DFT results

When TiCu3Al (Cmcm) is calculated with PBEsol, the calculated energy band gap is 0.00 eV. We ran HSE06 on KAgCl₃ (potassium silver chloride) (R3̄c, #167) (relaxed from R3c) and found that its calculated energy band gap is 0.00 eV. We ran HSE06 on Pd₅PtC₂ (palladium platinum carbide) (C2, #5) and found that its calculated energy band gap is 0.00 eV. When Au8Sn3 (C2/m) is calculated with HSE06, the calculated energy band gap is 0.00 eV. When TaSb (tantalum antimonide) (P2₁3, #198) is calculated with WC, the calculated energy band gap is 0.00 eV. When CuNCO (P2₁/m, #11) (+0.75% equibiaxial strain in (001)) is calculated with evGW@r2SCAN, the calculated energy band gap is 5.61 eV. When intermetallic V₂RhPd (P4/mmm, #123) is calculated with SCAN, the calculated energy band gap is 0.00 eV. We ran vdW-DF on intermetallic ScHfIrCo (F4̄3m, #216) (+1% equibiaxial strain in (110)) and found that its calculated energy band gap is 0.00 eV.